{"compound": "ULi2N2", "space_group": "P-3m1", "method": "HSE12s", "highest spin moment of any atom [μB]": 1.652}
{"compound": "SrMnSn", "space_group": "P4/nmm", "system": "neutral Sn vacancy, 24-atom cell", "method": "PBEsol", "highest spin moment of any atom [μB]": 3.757}
{"compound": "AlCoIrTa", "space_group": "R3m", "method": "r2SCAN", "highest spin moment of any atom [μB]": 1.661}
{"compound": "hexagonal gadolinium indate", "method": "PBEsol", "highest spin moment of any atom [μB]": 6.869}